Simulation summary

trigonal CrNa<sub>3</sub>Cl<sub>6</sub> (space group P-31c), selenium replacing chlorine (SeCl), 1 in every 24 substituted / PBEsol / substitution energy: 2.63 eV
trigonal ZnCd<sub>5</sub>S<sub>5</sub>Te (space group P3m1), silver replacing cadmium (AgCd) (site 3 of 5), 1 in every 20 substituted / BEEF-vdW (remark: doubtful: it includes the strain energy of another functional's geometry) / substitution energy: 1.46 eV